Pt13Ag3 (space group P-6m2), Ir dopant on a Pt site (next to 2 Ag and 10 Pt), on 1 of 26 sublattice sites | DFT-r2SCAN | density of states within about 0.4 eV of the Fermi level: 1.008 states/eV per atom
La2Pt4ZnGa3 (space group P-4m2), neutral vacant Pt site (site 3 of 3), simulation box of 30 atoms | r2SCAN+SOC | density of states within about 0.4 eV of the Fermi level: 0.596 states/eV per atom
Pb2Sn3HgTe6 (space group P-1) | r2SCAN+rVV10 | density of states within about 0.4 eV of the Fermi level: 0.302 states/eV per atom
TaPd9Ga2 (space group P4/mmm), Al dopant on a Ga site, on 1 of 8 sublattice sites | DFT-r2SCAN | density of states within about 0.4 eV of the Fermi level: 0.420 states/eV per atom
Ag9Al2Sn (space group P4/mmm) | EV93 | density of states within about 0.4 eV of the Fermi level: 0.297 states/eV per atom
YPt2Ge (space group P6_3/mmc), Al dopant on a Pt site, on 1 of 16 sublattice sites | HSEsol | density of states within about 0.4 eV of the Fermi level: 0.278 states/eV per atom
TaWCr2 (space group P4/mmm), neutral vacant Cr site, simulation box of 32 atoms | DFT-PBEsol | density of states within about 0.4 eV of the Fermi level: 0.716 states/eV per atom
PtNi2Al3 (space group Pmmm), Ga substituting for Al (next to 6 Al, 6 Ni and 2 Pt), 1 in 12 | HISS | density of states within about 0.4 eV of the Fermi level: 0.279 states/eV per atom
cubic Nb3Sn | MS2 | density of states within about 0.4 eV of the Fermi level: 1.142 states/eV per atom
hcp Al, substitutional Ge atom, doped with 3.12% germanium | DFT-PBEsol | density of states within about 0.4 eV of the Fermi level: 0.415 states/eV per atom
ordered Sr0.5Ca0.5IrSi (space group P4mm), neutral vacant Ir site, simulation box of 24 atoms | r2SCAN+rVV10 | density of states within about 0.4 eV of the Fermi level: 0.477 states/eV per atom
ThOsSi3 (space group I4mm), Ge dopant on a Si site (5-fold site), doped with 16.7% germanium | DFT-PBEsol | density of states within about 0.4 eV of the Fermi level: 0.390 states/eV per atom